First-principles data

rhombohedral WMoB4 (space group R3m, No. 160), W_Mo^{0} defect, 24-atom cell, μ_i = μ_i(pure element)
functional: r²SCAN
remark: doubtful: it includes the strain energy of another functional's geometry
formation energy: 0.34 eV

tetragonal tantalum monoarsenide (space group I41md, No. 109), (110) face, 3.6 Å thick layer
functional: PET-OMat-S (machine-learned potential)
surface energy: 1.69 J/m2